First-principles data

Calculations on BaCaGa2Si2 (P63/mmc, no. 194) with DFT (r2SCAN) yield a 3p orbital population per Si atom (occupied states) of 3.3 and a centroid of the occupied Si 3p PDOS (EF = 0) of -3.11 eV.